Simulation summary

Calculations on La6ZnIn(100) (I4/mmm) (slab thickness = 13.2 Å) with SOGGA yield a WF of 2.99 eV.

Calculations on substitutional antimony on the titanium site (Sb_Ti) in gamma-CuTi-type TiAg (site fraction 1/16) with LDA (remark: doubtful: it includes the strain energy of another functional's geometry) yield an energy of substitution of -0.33 eV.

Calculations on MgHfPtZn (F-43m) with r2SCAN+SOC yield an electronic density of states near the Fermi level (within about 0.4 eV) of 0.381 states/eV per atom.

With SevenNet-l3i5 (machine-learned potential), we obtain for a neutral Sn-on-Hf antisite in HfNi6Sn (P4/mmm) (32-atom cell, from the pure elements) an E_form of 1.32 eV.

Calculations on V5S4 (I4/m) with HSE06 yield an electronic density of states near the Fermi level (within about 0.4 eV) of 0.408 states/eV per atom.

With r2SCAN+SOC, we obtain for TaV5W4(110) (P4/mmm) (slab thickness = 8.7 Å) (remark: doubtful: it includes the strain energy of another functional's geometry) a surface energy of 2.98 J/m2.

With r2SCAN, we obtain for Pd2PtB2 (C2) a computed band gap of 0.00 eV.

With r2SCAN, we obtain for substitutional tin on the bismuth site (Sn_Bi) in CsKPb2Bi2 (Cm) (site fraction 1/12) an energy of substitution of 0.50 eV.